tetragonal Ni6AsTe2 (space group I4mm) by DFT-r2SCAN -> small-sphere absorption in water over the 400–700 nm range 22 μm²/μm³, small-sphere absorption in water over the 700–1350 nm range 5.5 μm²/μm³
La2Mg4IrPt (space group Amm2) by DFT-r2SCAN -> small-sphere absorption in water over the 400–700 nm range 18 μm²/μm³, small-sphere absorption in water over the 700–1350 nm range 6.2 μm²/μm³
tetragonal BiAu2Mg2 (space group P4/mbm) by DFT-r2SCAN -> small-sphere absorption in water over the 400–700 nm range 11 μm²/μm³, small-sphere absorption in water over the 700–1350 nm range 3.5 μm²/μm³
Na2MgRhO4 (space group P2/m) by DFT-r2SCAN -> small-sphere absorption in water over the 400–700 nm range 6.7 μm²/μm³, small-sphere absorption in water over the 700–1350 nm range 2.8 μm²/μm³
orthorhombic Pd2Y3Ge3 (space group Cmcm) by DFT-r2SCAN -> small-sphere absorption in water over the 400–700 nm range 16 μm²/μm³, small-sphere absorption in water over the 700–1350 nm range 5.9 μm²/μm³
hexagonal CoYP (space group P63/mmc) by DFT-r2SCAN -> small-sphere absorption in water over the 400–700 nm range 30 μm²/μm³, small-sphere absorption in water over the 700–1350 nm range 5.7 μm²/μm³
Ca3Cu2Ga7 (space group R-3m) by DFT-r2SCAN -> small-sphere absorption in water over the 400–700 nm range 16 μm²/μm³, small-sphere absorption in water over the 700–1350 nm range 3.9 μm²/μm³
tetragonal Ni2NbHfSi4 (space group P4mm) by DFT-r2SCAN -> small-sphere absorption in water over the 400–700 nm range 12 μm²/μm³, small-sphere absorption in water over the 700–1350 nm range 4.9 μm²/μm³
hexagonal Al3Pd2Ce (space group P6/mmm) by DFT-r2SCAN -> small-sphere absorption in water over the 400–700 nm range 20 μm²/μm³, small-sphere absorption in water over the 700–1350 nm range 6.6 μm²/μm³
tetragonal In3Y2Ba (space group P4/mmm) by DFT-r2SCAN -> small-sphere absorption in water over the 400–700 nm range 18 μm²/μm³, small-sphere absorption in water over the 700–1350 nm range 5.2 μm²/μm³
tetragonal In12ZnCa3 (space group P4/mmm) by DFT-r2SCAN -> small-sphere absorption in water over the 400–700 nm range 7.8 μm²/μm³, small-sphere absorption in water over the 700–1350 nm range 1.5 μm²/μm³
tetragonal In2Pt9Mg (space group P4/mmm) by DFT-r2SCAN -> small-sphere absorption in water over the 400–700 nm range 12 μm²/μm³, small-sphere absorption in water over the 700–1350 nm range 4.6 μm²/μm³
double perovskite ReMnBa2O6 by r²SCAN+U -> small-sphere absorption in water over the 400–700 nm range 0.88 μm²/μm³, small-sphere absorption in water over the 700–1350 nm range 0.93 μm²/μm³
tetragonal In6ZrMg (space group P4/mmm) by DFT-r2SCAN -> small-sphere absorption in water over the 400–700 nm range 9.8 μm²/μm³, small-sphere absorption in water over the 700–1350 nm range 2.7 μm²/μm³
cubic Zn22Zr (space group Fd-3m) by DFT-r2SCAN -> small-sphere absorption in water over the 400–700 nm range 7.0 μm²/μm³, small-sphere absorption in water over the 700–1350 nm range 2.3 μm²/μm³
tetragonal Rh5MnSc2B2 (space group P4/mbm) by DFT-r2SCAN -> small-sphere absorption in water over the 400–700 nm range 14 μm²/μm³, small-sphere absorption in water over the 700–1350 nm range 4.2 μm²/μm³
NiAs-type MoN (space group P63/mmc) by DFT-r2SCAN -> small-sphere absorption in water over the 400–700 nm range 15 μm²/μm³, small-sphere absorption in water over the 700–1350 nm range 3.6 μm²/μm³
tetragonal Ga2Ir4NiFe (space group P4/mmm) by DFT-r2SCAN -> small-sphere absorption in water over the 400–700 nm range 10 μm²/μm³, small-sphere absorption in water over the 700–1350 nm range 3.5 μm²/μm³
NbZn3Ga3 (space group R-3m) by DFT-r2SCAN -> small-sphere absorption in water over the 400–700 nm range 10 μm²/μm³, small-sphere absorption in water over the 700–1350 nm range 9.3 μm²/μm³
orthorhombic GaInAg2Ba (space group Imm2) by DFT-r2SCAN -> small-sphere absorption in water over the 400–700 nm range 22 μm²/μm³, small-sphere absorption in water over the 700–1350 nm range 4.7 μm²/μm³
tetragonal Al3Ga4AgBa2 (space group P-4m2) by DFT-r2SCAN -> small-sphere absorption in water over the 400–700 nm range 13 μm²/μm³, small-sphere absorption in water over the 700–1350 nm range 6.0 μm²/μm³
tetragonal Sn4IrLi (space group I4/mcm) by DFT-r2SCAN -> small-sphere absorption in water over the 400–700 nm range 9.7 μm²/μm³, small-sphere absorption in water over the 700–1350 nm range 2.3 μm²/μm³
monoclinic PdBaBr5 (space group C2/c) by r²SCAN+rVV10 -> small-sphere absorption in water over the 400–700 nm range 18 μm²/μm³, small-sphere absorption in water over the 700–1350 nm range 14 μm²/μm³
DyMn12 (space group I-4m2) by DFT-r2SCAN -> small-sphere absorption in water over the 400–700 nm range 14 μm²/μm³, small-sphere absorption in water over the 700–1350 nm range 4.7 μm²/μm³
trigonal Al2NiLa3O9 (space group P-3m1) by r²SCAN+U -> small-sphere absorption in water over the 400–700 nm range 3.1 μm²/μm³, small-sphere absorption in water over the 700–1350 nm range 7.5 μm²/μm³
Ni8IrS8 (space group Fm-3m) by DFT-r2SCAN -> small-sphere absorption in water over the 400–700 nm range 21 μm²/μm³, small-sphere absorption in water over the 700–1350 nm range 7.1 μm²/μm³
monoclinic Pd8Ge2Sb (space group C2/m) by DFT-r2SCAN -> small-sphere absorption in water over the 400–700 nm range 20 μm²/μm³, small-sphere absorption in water over the 700–1350 nm range 5.9 μm²/μm³
orthorhombic ordered Ta0.2Nb0.8C (space group Immm) by DFT-r2SCAN -> small-sphere absorption in water over the 400–700 nm range 21 μm²/μm³, small-sphere absorption in water over the 700–1350 nm range 5.8 μm²/μm³
tetragonal Sn2Ni7SiP2 (space group I4/mmm) by DFT-r2SCAN -> small-sphere absorption in water over the 400–700 nm range 16 μm²/μm³, small-sphere absorption in water over the 700–1350 nm range 3.5 μm²/μm³
tetragonal GaPt2YGe (space group P4/nmm) by DFT-r2SCAN -> small-sphere absorption in water over the 400–700 nm range 23 μm²/μm³, small-sphere absorption in water over the 700–1350 nm range 6.8 μm²/μm³
orthorhombic Ga8Rh3Y3 (space group Immm) by DFT-r2SCAN -> small-sphere absorption in water over the 400–700 nm range 13 μm²/μm³, small-sphere absorption in water over the 700–1350 nm range 5.5 μm²/μm³
cubic SnRuNiMn (space group F-43m) by DFT-r2SCAN -> small-sphere absorption in water over the 400–700 nm range 14 μm²/μm³, small-sphere absorption in water over the 700–1350 nm range 6.5 μm²/μm³